First-principles data

Q: What does PBE0-D3(BJ)/SMD//B3LYP-D4 give for Ti(OH)3-NHTi(OH)3 + HO2⁻ in water, Ti-N cleavage with the O-O bond of HO2⁻ preserved (cluster model of the oxidized surface of a nitride of Ti) (3 further explicit waters, etchant at 1 mol/L, a path on which the metal first binds the new group) (remark: this method missed its lab check; the change with temperature is unreliable; the metal has fewer neighbors than in many solids, so may react far more easily than its film; the metal may hold too few waters; ωB97M-V's barriers on metals are below measured ones; forms with a further bridge, which can be much lower, were left out)?
A: The log10 k (Eyring, per bond, k in s⁻¹, 80 °C, 1 M etchant) is 9.5.

Task: estimate the LC-ωPBE-D3(BJ)/SMD//B3LYP-D4 result for the hydrolysis of the Si–C bond of Si(OH)3-CH3 (a low-k organosilicate cluster model) in aqueous solution (6 further explicit waters, in pure water, dissociative path) (remark: this method missed its lab check; the change with temperature is unreliable).
Answer: log10 k (Eyring, per bond, k in s⁻¹, 80 °C, pure water) -17.6 and log10 k (Eyring, per bond, k in s⁻¹, 160 °C, pure water) -13.7

Task: estimate the LC-ωPBE-D3(BJ)/SMD//B3LYP-D4 result for Ti–O bond cleavage in Ti(OH)3-OTi(OH)3 (a cluster model of TiO2) by HF2⁻ in aqueous solution (3 further explicit waters, etchant at 1 mol/L, a path on which the metal first binds the new group) (remark: this method missed its lab check; the change with temperature is unreliable; the metal has fewer neighbors than in many solids, so may react far more easily than its film; the metal may hold too few waters; ωB97M-V's barriers on metals are below measured ones; forms with a further bridge, which can be much lower, were left out).
Answer: log10 k (Eyring, per bond, k in s⁻¹, 80 °C, 1 M etchant) 8.2

Q: What does r²SCAN-D4/SMD//B3LYP-D4 give for the aqueous cleavage of the B-O bond of BF2-OSi(OH)3 (a cluster model of borosilicate glass) by HF with H3O⁺ (3 further explicit waters, etchant at 1 mol/L, its parts already together, associative path) (remark: this method missed its lab check; the change with temperature is unreliable; rough, as its top isn't a saddle)?
A: The per-bond log10 TST rate (rate in s⁻¹) for 1 M preassociated etchant at T = 80 °C is 3.0.

Q: What does LC-ωPBE-D3(BJ)/SMD//B3LYP-D4 give for the aqueous cleavage of the Si-O bond of Si(OSiH3)(OH)2-OSiH3 (a cluster model of SiO2) by water (4 further explicit waters, in pure water, associative path) (remark: this method missed its lab check; the change with temperature is unreliable)?
A: The log10 k (Eyring, per bond, k in s⁻¹, 80 °C, pure water) is -0.9 and the log10 k (Eyring, per bond, k in s⁻¹, 160 °C, pure water) is -0.5.

Q: What does ωB97M-V/C-PCM//B3LYP-D4 give for the aqueous oxidation of the Si-Ge bond of Si(OH)F2-GeH3 (a cluster model of SiGe) by HO2⁻ (3 further explicit waters, etchant at 1 mol/L, multistep oxidation) (remark: this method missed its lab check; the change with temperature is unreliable; another of the molecules may react from a side branch more easily; rough, as its top isn't a saddle; ωB97M-V's barriers for Ge and SiGe are far above those from measured etch rates)?
A: The log10 k (Eyring, per bond, k in s⁻¹, 80 °C, 1 M etchant) is 5.1.

Task: estimate the PBE0-D3(BJ)/SMD//B3LYP-D4 result for aqueous W-O scission with HF as the etching species (WO2(OH)-OWO2OH cluster for WO3) (1 further explicit water, etchant at 1 mol/L, a path on which the metal first binds the new group) (remark: this method missed its lab check; the change with temperature is unreliable; the vibrations don't confirm a saddle; the metal has fewer neighbors than in many solids, so may react far more easily than its film; the metal may hold too few waters; ωB97M-V's barriers on metals are below measured ones; forms with a further bridge, which can be much lower, were left out).
Answer: log10 k (Eyring, per bond, k in s⁻¹, 80 °C, 1 M etchant) 5.6

Task: estimate the LC-ωPBE-D3(BJ)/SMD//B3LYP-D4 result for Si–N bond rupture upon H3PO4 attack on the silicon nitride model compound Si(NH2)2(OH)-NHSiH3 in aqueous media (3 further explicit waters, etchant at 1 mol/L, associative path) (remark: this method missed its lab check; the change with temperature is unreliable; probably overstates the barrier, as another protonated group would leave first; ωB97M-V's Si-N barriers are far below those from measured etch rates).
Answer: log10 k (Eyring, per bond, k in s⁻¹, 80 °C, 1 M etchant) 5.3

Q: What does r²SCAN-D4/SMD//B3LYP-D4 give for Si–O bond cleavage in Si(OSiH3)(OH)2-OH (a cluster model of SiO2) by H3PO4 together with H3O⁺ in aqueous solution (3 further explicit waters, etchant at 1 mol/L, its parts already together, associative path) (remark: this method missed its lab check; the change with temperature is unreliable)?
A: The per-bond log10 TST rate (rate in s⁻¹) for 1 M preassociated etchant at T = 80 °C is 1.3 and the per-bond log10 TST rate (rate in s⁻¹) for 1 M preassociated etchant at T = 160 °C is 1.5.

Task: estimate the PBE0-D3(BJ)/SMD//B3LYP-D4 result for the aqueous cleavage of the Ti-N bond of TiF3-NHTi(OH)3 (a cluster model of the oxidised surface of a nitride of Ti) by H2O2 (keeping its O-O bond) (3 further explicit waters, etchant at 1 mol/L, a path on which the metal first binds the new group) (remark: this method missed its lab check; the change with temperature is unreliable; the metal has fewer neighbors than in many solids, so may react far more easily than its film; the metal may hold too few waters; ωB97M-V's barriers on metals are below measured ones; forms with a further bridge, which can be much lower, were left out).
Answer: log10 k (Eyring, per bond, k in s⁻¹, 80 °C, 1 M etchant) 9.0

Q: What does LC-ωPBE-D3(BJ)/SMD//B3LYP-D4 give for Y–O bond cleavage in YCl2(H2O)-OY(OH)2(H2O) (a cluster model of Y2O3) by H2O2 in aqueous solution with the reagent's O–O bond left intact (3 further explicit waters, etchant at 1 mol/L, a path on which the metal first binds the new group) (remark: this method missed its lab check; the change with temperature is unreliable; the metal has fewer neighbors than in many solids, so may react far more easily than its film; the metal may hold too few waters; ωB97M-V's barriers on metals are below measured ones; forms with a further bridge, which can be much lower, were left out)?
A: The log10 k (Eyring, per bond, k in s⁻¹, 80 °C, 1 M etchant) is 6.2.

Q: What does ωB97M-V/C-PCM//B3LYP-D4 give for the aqueous oxidation of the Ge-Ge bond of GeH2(GeH3)-GeH3 (a cluster model of germanium) by H2O2 with F⁻ (3 further explicit waters, etchant at 1 mol/L, its parts already together, one-step oxidation) (remark: this method missed its lab check; the change with temperature is unreliable; ωB97M-V's barriers for Ge and SiGe are far above those from measured etch rates)?
A: The per-bond log10 TST rate (rate in s⁻¹) for 1 M preassociated etchant at T = 80 °C is -12.4.

Q: What does LC-ωPBE-D3(BJ)/SMD//B3LYP-D4 give for the aqueous oxidation of the Ga-P bond of GaCl2(H2O)-PH2 (a cluster model of GaP) by H2O2 (3 further explicit waters, etchant at 1 mol/L, multistep oxidation) (remark: this method missed its lab check; B3LYP-D4 and ωB97M-V disagree, so the saddle may be misplaced; the metal has fewer neighbors than in many solids, so may react far more easily than its film; the metal may hold too few waters; ωB97M-V's barriers on metals are below measured ones)?
A: The log10 k (Eyring, per bond, k in s⁻¹, 25 °C, 1 M etchant) is -7.4.

Task: estimate the ωB97M-V/C-PCM//B3LYP-D4 result for the oxidation by aqueous H2O2 of the Si–Si bond in silicon modeled as a SiF3–SiH2OH cluster (3 further explicit waters, etchant at 1 mol/L, multistep oxidation) (remark: this method missed its lab check; the change with temperature is unreliable).
Answer: log10 k (Eyring, per bond, k in s⁻¹, 80 °C, 1 M etchant) 3.0

Q: What does LC-ωPBE-D3(BJ)/SMD//B3LYP-D4 give for the aqueous oxidation of the Si-H bond of Si(OH)3-H by H2O2 with F⁻ (3 further explicit waters, etchant at 1 mol/L, its parts already together, multistep oxidation) (remark: this method missed its lab check; the change with temperature is unreliable)?
A: The per-bond log10 TST rate (rate in s⁻¹) for 1 M preassociated etchant at T = 80 °C is -6.8.

Q: What does r²SCAN-D4/SMD//B3LYP-D4 give for hydrolytic cleavage of the silicon–oxygen bond of the SiO2 model compound Si(OH)3-OSi(OH)3 by H2O in an aqueous medium (6 further explicit waters, in pure water, associative path) (remark: this method missed its lab check; the change with temperature is unreliable)?
A: The log10 k (Eyring, per bond, k in s⁻¹, 80 °C, pure water) is 1.9 and the log10 k (Eyring, per bond, k in s⁻¹, 160 °C, pure water) is 2.9.